triclinic Cs₃CuF₆ (P-1) by r²SCAN → magnetic moment per atom 0.2 μ_B/atom